Simulation summary

Calculations on the 13 O atoms (those within 4 Å of the defect) at an O vacancy (charge +2; the missing O was bonded to 1 Ga and 3 Zn; nearest metals Zn at 2.1 Å, Zn at 2.1 Å, Ga at 2.1 Å, Zn at 2.3 Å and Ga at 3.1 Å) in amorphous form of InGaZnO₄ with DFT (r2SCAN) (remark: not checked against measurements; a learned potential made the glass; without the cell's charged background, about 0.2 eV higher per unit of positive charge) yield a site-averaged initial-state O 1s CLBE shift relative to the same sites without the defect of 0.22 eV.